First-principles data

At the one-shot HSE06 on r²SCAN+rVV10 orbitals and geometries level, a free-standing (011) slab of polar orthorhombic (Pca21) Hf0.5Zr0.5O2 with 8 cation layers (1 F⁻ added at the positive polar surface and 1 F replacing O at the negative one per 75 Å², 1×2 in-plane supercell, polar c axis, Hf planes alternating with Zr planes) (remark: not checked against measurements; the k-mesh can miss a band edge) shows an electron affinity (EA) based on the bulk conduction band edge, on the face with positive polarisation charge of 2.24 eV and a bulk-based EA of the negatively polarized surface of 2.45 eV.

At the r²SCAN+rVV10 level, an unsupported 8-cation-layer ZrO2 (-101) slab cleaved from the monoclinic P21/c phase (with 5 adsorbed H2O per face in a 35 Å² surface unit cell) (remark: not checked against measurements; some molecules are loosely bound and turn easily; sensitive to the arrangement of H; the k-mesh can miss a band edge) shows a χ (bulk CBM, two-surface average) of 2.10 eV.

According to one-shot HSE06 on r²SCAN+rVV10 orbitals and geometries, an unsupported 5-cation-layer HfO2 (111) slab cleaved from the monoclinic P21/c phase (with 3 adsorbed NH3 per face in a 49 Å² surface unit cell) (remark: not checked against measurements; sensitive to the arrangement of H; the k-mesh can miss a band edge) has a χ (bulk CBM, two-surface average) of -0.55 eV.

According to one-shot HSE06 on r²SCAN+rVV10 orbitals and geometries, the 8-cation-layer unsupported (100) slab of anatase TiO2 (space group I41/amd) (2×1 cell, with 4 × (O replaced by 2 F) on each face per 72 Å² cell) (remark: not checked against measurements; one-shot gaps come out too wide in this compound; the k-mesh can miss a band edge) has a χ (bulk CBM, two-surface average) of 6.34 eV.